DFT results

HSE06 predicts that ScAg2Sb (space group P4/mmm) has an average DOS within approximately ±0.2 eV of the Fermi level of 0.249 states/eV per atom and a mean Fermi speed of 5.968 10⁵ m/s. PBEsol predicts that NbW (space group Fd-3m, cubic) ([001] axis strained uniaxially by -2%) has an average DOS within approximately ±0.2 eV of the Fermi level of 0.608 states/eV per atom, a mean Fermi speed of 7.715 10⁵ m/s, a strain energy E_s of 6.778 meV atom⁻¹ and a uniaxial stress (tension positive) of -6.656 GPa. LDA predicts that GaAl2PSb2 (space group P3m1, trigonal) (in the GaAl2PAs2 lattice) has an average DOS within approximately ±0.2 eV of the Fermi level of 0.063 states/eV per atom. r2SCAN predicts that MoPt3 (space group Pm-3m) (on the lattice of CrPt3) has an average DOS within approximately ±0.2 eV of the Fermi level of 0.696 states/eV per atom, a mean Fermi speed of 4.141 10⁵ m/s, a spin polarization near the Fermi level of 62.98 % and a max. atomic spin moment m_s of 1.607 μ_B. r2SCAN predicts that Y2TiInN (space group P4/mmm, tetragonal) (in the Y2HfInN lattice) has an average DOS within approximately ±0.2 eV of the Fermi level of 0.411 states/eV per atom, a spin polarization near the Fermi level of 29.29 %, a max. atomic spin moment m_s of 1.064 μ_B, a ħω_p (directional average) of 2.085 eV, a free-carrier plasma energy in the ab plane of 1.893 eV and a Drude ħω_p (c-axis component) of 2.424 eV. vdW-DF-cx gives RuMo3CN (space group Imm2, orthorhombic) (in the TiMo3CN lattice) an average DOS within approximately ±0.2 eV of the Fermi level of 0.572 states/eV per atom. r2SCAN+SOC predicts that BaCuGe3 (space group I4mm, tetragonal) has an average DOS within approximately ±0.2 eV of the Fermi level of 0.198 states/eV per atom. HSE06 predicts that TaAuZn2 (space group Fm-3m, cubic) has an average DOS within approximately ±0.2 eV of the Fermi level of 0.480 states/eV per atom and a mean Fermi speed of 4.330 10⁵ m/s. LDA gives ScNb2B6 (space group P6/mmm) an average DOS within approximately ±0.2 eV of the Fermi level of 0.204 states/eV per atom. r2SCAN+rVV10 gives Fe2GaB2 (space group Cmmm) an average DOS within approximately ±0.2 eV of the Fermi level of 0.186 states/eV per atom, a spin polarization near the Fermi level of 24.49 % and a max. atomic spin moment m_s of 1.610 μ_B. vdW-DF-C09 gives Ti4W (space group I4/m, tetragonal) an average DOS within approximately ±0.2 eV of the Fermi level of 1.595 states/eV per atom. HSE06 gives TaV2N3 (space group P4/mmm, tetragonal) an average DOS within approximately ±0.2 eV of the Fermi level of 0.451 states/eV per atom, a Voigt–Reuss–Hill shear modulus of 100.2 GPa, a Hill Young's modulus E_H of 270.6 GPa, a c11 of 531.6 GPa, a c12 of 186.3 GPa and a c13 of 155.3 GPa.